We ran HSE06 on WCrSr2O6 (space group C2/m) (remark: the magnetic order is undecided) and found that its total magnetic moment per atom is 0.20 μB/atom.

We ran r2SCAN on SnGeSi2 (space group I-42d) and found that its shear modulus is 51 GPa and its modulus of elasticity is 125 GPa.

When GaB26As27 (space group I-4m2) is calculated with r2SCAN, the bulk modulus K is 137 GPa.

We ran r2SCAN on W3Ge (space group P4/nmm) and found that its bulk modulus K is 262 GPa.

When the (010) surface of Li2ZnSiS4 (space group Pmn21) is calculated with r2SCAN+rVV10, the semilocal ionization energy is 5.83 eV and the electron affinity at the semilocal level is 2.42 eV.

When YCsSe2 (space group R-3m) is calculated with HSE06, the calculated minimum direct energy gap is 3.43 eV and the calculated electronic band gap E_g with SOC included is 2.48 eV.

When a (100)-oriented surface of Au3CuTi4 (space group Pmm2) is calculated with PBEsol, the specific surface energy is 1.88 J/m².

When neutral V_{N} in Sc2Be12Mg3N12 (space group P-31m) (μ_N at the N-rich limit) is calculated with r2SCAN, the formation enthalpy is 5.00 eV.

When TaSe2 (space group P-62c) is calculated with r2SCAN+D4, the heat of formation is -0.93 eV atom⁻¹.

We ran r2SCAN on Pt2NiTa (space group I4/mmm) and found that its shear modulus is 120 GPa and its modulus of elasticity is 314 GPa.

When HfTa2N3 (space group P3112) is calculated with r2SCAN, the volume per atom is 11.0 A^3/atom.

When ZnRe (space group P-3m1) is calculated with a learned potential, on a structure that the potential relaxed and DFT didn't, the equilibrium volume V_0 from ML force field relaxation only (no DFT relaxation) is 14.51 A^3/atom, the energy of formation ΔE_f from a machine-learned interatomic potential at the geometry optimized with that potential rather than DFT is 0.005 eV atom⁻¹ and the ΔE_MLIP vs. competing phases (MLIP-relaxed, not DFT-relaxed) is 41 meV per atom.

When Lu2KTe4 (space group R-3m) is calculated with r2SCAN, the total magnetic moment per atom is 0.00 μB/atom.

When a (10-14)-oriented surface of HfThN2 (space group R-3m) is calculated with r2SCAN, the workfunction is 1.98 eV.

We ran r2SCAN on a (100)-oriented surface of Co10GeB3 (space group Fm-3m) and found that its specific surface energy is 2.40 J/m².

When GaRbPo2 (space group I4/mcm) is calculated with QSGW with the vertex, the bandgap E_g (QSGW + vertex) is 1.72 eV and the vertex-corrected QSGW direct band gap is 2.02 eV.